Simulation summary

Compound & Space group & System & Method & Result \\
\hline
C22H12S2 & P21 & +3% shear strain between [010] and [100] & r²SCAN+D3(BJ) & τ_shear 0.200 GPa \\
trigonal Se2 Te4 Ti2 Zr1 & P3m1, trigonal & biaxially strained by +1.6% in the (0001) plane, cell otherwise fixed & LDA & mean density of states in a window of roughly ±0.2 eV centred on EF 0.800 states/eV per atom \\